SrCu$_{2}$Si$_{2}$ (space group I4/mmm, no. 139) | PBEsol + Boltzmann transport (remark: the same calculation in r2SCAN missed its lab check) | phonon-limited resistivity at 295 K (along a) 11.1 μΩ cm | phonon-limited resistivity at 295 K (along c) 7.21 μΩ cm | phonon-limited resistivity at 295 K (averaged over directions) 9.40 μΩ cm
ScNi (space group Pm-3m) | PBEsol + Boltzmann transport (remark: the same calculation in r2SCAN missed its lab check) | phonon-limited resistivity at 295 K 8.18 μΩ cm | phonon-limited resistivity at 373 K 10.5 μΩ cm | phonon-limited resistivity at 673 K 19.3 μΩ cm
ZrNi2Al5 (space group I4/mmm) | PBEsol + Boltzmann transport (remark: the same calculation in r2SCAN missed its lab check) | phonon-limited resistivity at 295 K (along a) 11.1 μΩ cm | phonon-limited resistivity at 295 K (along c) 25.2 μΩ cm | phonon-limited resistivity at 295 K (averaged over directions) 13.6 μΩ cm
Ti$_{2}$Cd (space group I4/mmm, no. 139) | PBEsol + Boltzmann transport with electron-phonon scattering (remark: the same calculation in r2SCAN missed its lab check) | phonon-limited resistivity at 295 K (along a) 35.3 μΩ cm | phonon-limited resistivity at 295 K (along c) 36.7 μΩ cm | phonon-limited resistivity at 295 K (from the conductivity's mean over directions) 35.8 μΩ cm | electron mean free path at 295 K, as ρλ over the phonon-limited resistivity 4.82 nm
Pd$_{2}$Be (space group I4/mmm, no. 139) | r²SCAN + Boltzmann transport with electron-phonon scattering (remark: this method missed its lab check) | phonon-limited resistivity at 295 K (along a) 2.92 μΩ cm | phonon-limited resistivity at 295 K (along c) 4.77 μΩ cm | phonon-limited resistivity at 295 K (from the conductivity's mean over directions) 3.36 μΩ cm | electron mean free path at 295 K, as ρλ over the phonon-limited resistivity 26.8 nm
Cu3Au-type PtCu$_{3}$ | RPBE + Boltzmann transport with electron-phonon scattering (remark: the same calculation in r2SCAN missed its lab check) | phonon-limited resistivity at 295 K 3.57 μΩ cm | electron mean free path at 295 K, as ρλ over the phonon-limited resistivity 25.7 nm
B2 IrAl | PBEsol + Boltzmann transport with electron-phonon scattering (remark: the same calculation in r2SCAN missed its lab check) | phonon-limited resistivity at 295 K 3.23 μΩ cm | electron mean free path at 295 K, as ρλ over the phonon-limited resistivity 70.7 nm
half-Heusler MgNiBi | RPBE + Boltzmann transport with electron-phonon scattering (remark: the same calculation in r2SCAN missed its lab check) | phonon-limited resistivity at 295 K 11.4 μΩ cm | electron mean free path at 295 K, as ρλ over the phonon-limited resistivity 10.9 nm
Nb | RPBE + Boltzmann transport with electron-phonon scattering (remark: the phonons aren't converged) | phonon-limited resistivity at 295 K 17.7 μΩ cm | electron mean free path at 295 K, as ρλ over the phonon-limited resistivity 2.27 nm
AuCu3-type YSn3 (space group Pm-3m) | r²SCAN + Boltzmann transport with electron-phonon scattering (remark: this method missed its lab check; the phonons aren't converged) | phonon-limited resistivity at 295 K 28.1 μΩ cm | electron mean free path at 295 K, as ρλ over the phonon-limited resistivity 3.24 nm
γ′-Cu$_{3}$Al, with the a axis shorter than b | RPBE + Boltzmann transport (remark: the same calculation in r2SCAN missed its lab check) | phonon-limited resistivity at 295 K (along a) 3.91 μΩ cm | phonon-limited resistivity at 295 K (along b) 5.63 μΩ cm | phonon-limited resistivity at 295 K (along c) 5.63 μΩ cm | phonon-limited resistivity at 295 K (averaged over directions) 4.91 μΩ cm
B19 MoIr (space group Pmma), axes b < a < c | PBEsol + Boltzmann transport with electron-phonon scattering (remark: the same calculation in r2SCAN missed its lab check) | phonon-limited resistivity at 295 K (along a) 9.51 μΩ cm | phonon-limited resistivity at 295 K (along b) 9.83 μΩ cm | phonon-limited resistivity at 295 K (along c) 10.3 μΩ cm | phonon-limited resistivity at 295 K (from the conductivity's mean over directions) 9.86 μΩ cm | electron mean free path at 295 K, as ρλ over the phonon-limited resistivity 6.92 nm
NbPd$_{2}$ (space group Immm, no. 71), axes a < b < c | RPBE + Boltzmann transport with electron-phonon scattering (remark: the same calculation in r2SCAN missed its lab check) | phonon-limited resistivity at 295 K (along a) 11.2 μΩ cm | phonon-limited resistivity at 295 K (along b) 11.8 μΩ cm | phonon-limited resistivity at 295 K (along c) 22.7 μΩ cm | phonon-limited resistivity at 295 K (from the conductivity's mean over directions) 13.8 μΩ cm | electron mean free path at 295 K, as ρλ over the phonon-limited resistivity 6.59 nm
CrB-type ZrSi | r²SCAN + Boltzmann transport (remark: this method missed its lab check) | phonon-limited resistivity at 295 K (along a) 14.5 μΩ cm | phonon-limited resistivity at 295 K (along b) 14.0 μΩ cm | phonon-limited resistivity at 295 K (along c) 10.9 μΩ cm | phonon-limited resistivity at 295 K (averaged over directions) 12.9 μΩ cm
NbS (space group P$\bar{6}$m2, no. 187) | RPBE + Boltzmann transport with electron-phonon scattering (remark: the same calculation in r2SCAN missed its lab check) | phonon-limited resistivity at 295 K (along a) 25.2 μΩ cm | phonon-limited resistivity at 295 K (along c) 14.1 μΩ cm | phonon-limited resistivity at 295 K (from the conductivity's mean over directions) 19.9 μΩ cm | electron mean free path at 295 K, as ρλ over the phonon-limited resistivity 4.03 nm
Li$_{2}$AuGa (space group F$\bar{4}$3m, no. 216) | RPBE + Boltzmann transport with electron-phonon scattering (remark: the same calculation in r2SCAN missed its lab check) | phonon-limited resistivity at 295 K 10.8 μΩ cm | electron mean free path at 295 K, as ρλ over the phonon-limited resistivity 8.82 nm
CsCl-type RuSi | r²SCAN + SOC + Boltzmann transport (remark: the same calculation in r2SCAN missed its lab check) | phonon-limited resistivity at 295 K 4.55 μΩ cm | phonon-limited resistivity at 373 K 5.99 μΩ cm | phonon-limited resistivity at 673 K 11.3 μΩ cm
TiSi2-type TiGe$_{2}$, with a the shortest axis and c the longest | RPBE + Boltzmann transport (remark: the same calculation in r2SCAN missed its lab check) | phonon-limited resistivity at 295 K (along a) 14.9 μΩ cm | phonon-limited resistivity at 295 K (along b) 17.7 μΩ cm | phonon-limited resistivity at 295 K (along c) 15.5 μΩ cm | phonon-limited resistivity at 295 K (averaged over directions) 15.9 μΩ cm
L10 PtZn (space group P4/mmm, no. 123) | r²SCAN + SOC + Boltzmann transport (remark: the same calculation in r2SCAN missed its lab check) | phonon-limited resistivity at 295 K (along a) 4.03 μΩ cm | phonon-limited resistivity at 295 K (along c) 2.85 μΩ cm | phonon-limited resistivity at 295 K (averaged over directions) 3.54 μΩ cm
TiN | PBEsol + Boltzmann transport (remark: the same calculation in r2SCAN missed its lab check; the mean free path is too short for Boltzmann transport to be reliable) | phonon-limited resistivity at 295 K 13.7 μΩ cm | phonon-limited resistivity at 373 K 18.7 μΩ cm | phonon-limited resistivity at 673 K 36.7 μΩ cm
HfIr$_{3}$ (space group Pm$\bar{3}$m, no. 221) | RPBE + Boltzmann transport (remark: the same calculation in r2SCAN missed its lab check) | phonon-limited resistivity at 295 K 12.5 μΩ cm | phonon-limited resistivity at 373 K 15.7 μΩ cm | phonon-limited resistivity at 673 K 28.1 μΩ cm
hexagonal close-packed Sr | r²SCAN + Boltzmann transport with electron-phonon scattering | phonon-limited resistivity at 295 K (along a) 12.2 μΩ cm | phonon-limited resistivity at 295 K (along c) 10.4 μΩ cm | phonon-limited resistivity at 295 K (from the conductivity's mean over directions) 11.6 μΩ cm | electron mean free path at 295 K, as ρλ over the phonon-limited resistivity 25.5 nm
D022 Al$_{3}$Ti, D022 structure | r²SCAN + Boltzmann transport (remark: this method missed its lab check) | phonon-limited resistivity at 295 K (along a) 9.16 μΩ cm | phonon-limited resistivity at 295 K (along c) 9.94 μΩ cm | phonon-limited resistivity at 295 K (averaged over directions) 9.41 μΩ cm
Li$_{2}$CuSn (space group F$\bar{4}$3m, no. 216) | r²SCAN + Boltzmann transport with electron-phonon scattering (remark: this method missed its lab check) | phonon-limited resistivity at 295 K 7.33 μΩ cm | electron mean free path at 295 K, as ρλ over the phonon-limited resistivity 15.2 nm